DFT results

* tetragonal LiKTe (P4/nmm, tetragonal): GW (G0W0 from PBE) calculated minimum vertical band gap 3.925 eV
* tetragonal Al2InP2As (I-4m2, tetragonal), lattice parameters set to InAl2P2Sb values: DFT-PBEsol calculated minimum vertical band gap 1.161 eV
* SiSe2 (I-42d): HSE03 calculated minimum vertical band gap 3.079 eV
* zinc-blende CdSe, +0.5% (001) biaxial strain: GLLB-SC calculated minimum vertical band gap 1.414 eV [measured: unstrained CdSe (sphalerite, F-43m): band gap 1.7 eV (300 K, direct)]